## SiMeCl3 adsorbed on hydroxylated monoclinic ZrO2(-111), with 4.5 bridging OH per nm², coverage 0.75 per nm², reacted: split into SiCH3Cl2 (on O and Zr) and Cl (on Zr), 1 Si-Cl bond opened
HSE06-D3//r2SCAN+rVV10 results
remark: not checked against measurements; other products may be lower
adsorption energy of the reacted state relative to the gas-phase molecule (negative if exothermic): -2.74 eV

## a-InGaZnO4 (low density, 4.75 g/cc), O atom (bonded to 3 In; 2.96 Å from the defect) at interstitial H (charge -1; as a hydroxyl; nearest metals Zn at 2.3 Å, In at 2.6 Å, In at 2.7 Å, In at 2.8 Å and Ga at 2.9 Å)
HSE06 on r2SCAN geometries results
remark: such values missed their lab check; a learned potential made the glass; metals trap two of the electrons, and in HSE06 such forms are almost never as stable as charge +1; includes a lasting rearrangement of the glass
¹⁷O C_Q: 5.42 MHz

## α-cristobalite SiO2(101) with 4.9 Q3 silanols (single Si-OH) per nm², reaction O-AlMe2* + H2O → O-AlMe(OH)* + CH4 (co-reactant's ligand exchange; following O-H* + AlMe3 → O-AlMe2* + CH4; the grafted Al is bonded to one O and one OH of the surface), periodic surface cell, 1.63 nm²
rev-vdW-DF2//r2SCAN+rVV10 results
remark: not checked against measurements; includes a rearrangement after desorption
desorption energy of the gaseous product: -0.29 eV

## surface reaction Ti(NH3)Br4_ads → Ti(NH2)Br4_ads + H_ads on TiN(100), N/Ti termination
r2SCAN+rVV10//rev-vdW-DF2 results
remark: this method puts whole depositions too far uphill
energy change of the surface reaction, each species adsorbed on its own: 0.75 eV

## transition state of the gas-phase silylation Cu(P(CH3)3)Cp + SiH4 → Cu(P(CH3)3)(SiH3) + CpH, on the singlet potential energy surface
ωB97X-D3(BJ) results
imaginary-mode wavenumber (magnitude): 1244 1/cm
length of the additional Cu-H bond between the two reactants: 1.71 Å
bond order (Mayer) of the additional Cu···H bonding interaction between the reactants: 0.26
Hirshfeld fragment charge (first reactant): 0.26 e

## Si-I, point defect Au_i, defects of charge +1 at 1 × 10²⁰ cm⁻³, no scattering by free electrons or holes
PBEsol (partly with r2SCAN force constants) + T-matrix and Boltzmann transport results
remark: the same calculation in r2SCAN missed its lab check on dopants that give free carriers; from a small supercell, whose images affect the defect strongly; rough, as an atom is too loosely held to be harmonic
lattice thermal conductivity at room temperature with defect scattering from force-constant changes only (defect mass neglected): 77.7 W m⁻¹ K⁻¹

## WCl5 adsorbed on the bare (110) facet of W, coverage 0.88 per nm², reacted: split into WCl3 (on W) and 2 × Cl (on W), 2 W-Cl bonds opened
vdW-DF2 results
remark: the same calculation in r2SCAN+rVV10 missed its lab check; other products may be lower
adsorption energy of the reacted state relative to the gas-phase molecule (negative if exothermic): -4.95 eV

## clean Ru(0001), reaction Ru(C6H6)(chd) → Ru(chd)* + C6H6* (Ru(C6H6)(chd) = (benzene)(1,3-cyclohexadiene)ruthenium), simulation cell cross-section 1.01 nm²
optB88-vdW//r2SCAN+rVV10 results
remark: not checked against measurements
reaction energy before product desorption, relative to the separated reactants: -3.47 eV

## cubic InP [No. 216], point defect Co_i, chemical potentials referenced to the elemental phases
rev-vdW-DF2 with HSE06 band edges results
remark: a lower state may be missing; not checked against measurements
E_form (E_F at midgap): 2.03 eV
q minimizing the formation energy E_f(q) at E_F = E_g/2 above the VBM: 1 e

## gaseous SiF4(thf), name: tetrafluoro(tetrahydrofuran)silicon
r2SCAN-D4//ωB97X-D3(BJ) results
remark: not checked against measurements
vertical IP: 10.54 eV
adiabatic ionization energy (AIE) with the cation as a loose complex of fragments: 9.02 eV

## amorphous indium gallium zinc oxide with an atomic ratio of In:Ga:Zn = 3:1:2, O atom (neighbours Ga at 1.87 Å (which has 4 O), In at 2.17 Å (5 O), In at 2.17 Å (5 O); 2.91 Å from the defect) at an O vacancy (charge +2; the missing O was bonded to 1 In, 1 Ga and 2 Zn; nearest metals Zn at 2.3 Å, In at 2.7 Å, Zn at 2.7 Å, Ga at 2.9 Å and Ga at 3.3 Å)
r2SCAN with a full core hole results
remark: such values missed their lab check; a learned potential made the glass
shift in the O K-edge absorption threshold with respect to the same atom without the defect: -0.13 eV
O K-edge absorption centroid shift relative to the same atom without the defect: -0.29 eV

## surface reaction BHN(CH3)2_ads → N(CH3)2_ads + BH_ads over Mo(111)
optB88-vdW//rev-vdW-DF2 results
remark: the same calculation in rev-vdW-DF2 missed its lab check
reaction barrier measured from the adsorbed reactant: 0.69 eV

## Cu native-oxide surrogate, Cu2O(100) with 5.6 bridging OH per square nanometer, reaction C6H11* + H2 → C6H12 + H* at a full inhibitor layer of 3-hexyne (bound by hexyne + H* → C6H11*; 2.8 per nm²), simulation cell cross-section 1.43 nm²
r2SCAN+rVV10 results
remark: this method missed its lab check on layers' densities and losses
ΔE, separated reactants → separated products: -0.18 eV

## adlayer of SiH on Si-terminated IrSi(011) (axes b < a < c), cell cross-section 1.57 nm^2
r2SCAN+rVV10//rev-vdW-DF2 results
remark: not checked against measurements; at best metastable in rev-vdW-DF2
E_form per adsorbate (mean, 5.1 nm⁻², reference states SiH4(g), H2(g)): -1.26 eV
E_form per adsorbate (mean, 10.2 nm⁻², reference states SiH4(g), H2(g)): -0.71 eV

## monoclinic HfO2 [P21/c], Fe on Hf's site, charge -1, spin 5/2, about C1 symmetry, nucleus: O with 3 Hf at 2.11 to 2.19 Å and 1 Fe at 2.30 Å, 2.3 Å from the atom with the most spin
r2SCAN on HSE06 geometries results
¹⁷O C_Q: -1.15 MHz
spin density integrated over the atom's Voronoi cell: 0.051 electrons

## the reaction Co(Me-amd)2(g) → Co(s) + 2 CH3NCNCH3(g) + C2H4(g) + H2(g), Me-amd: N,N'-dimethylacetamidinate
r2SCAN+rVV10//rev-vdW-DF2 results
remark: this method missed its lab check, putting depositions too far uphill
ZPE-uncorrected reaction energy (electronic energies only): 2.77 eV
reaction Gibbs energy at 200 °C with all gaseous species at partial pressures of 1 bar: 0.32 eV
reaction Gibbs energy at 300 °C with all gaseous species at partial pressures of 1 bar: -0.12 eV
reaction Gibbs energy at 400 °C with all gaseous species at partial pressures of 1 bar: -0.56 eV